{"formula": "rutile stannic oxide", "sg": "P42/mnm, tetragonal", "case": "pair made of an In-for-Sn substitution and a Sb-for-Sn substitution (In(Sn)–Sb(Sn)), charge +1, spin 1/2, about Cs symmetry, nucleus: Sn with 6 O at 2.04 to 2.12 Å, 4.88 Å from the atom with the most spin, mean of 2 alike", "xc": "PBEsol on HSE06 geometries", "remark": "the isotropic part lacks core polarization", "isotropic ¹¹⁹Sn hyperfine coupling a [MHz]": 22.8, "axial ¹¹⁹Sn hyperfine coupling b (A∥ = a + 2b) [MHz]": -0.18}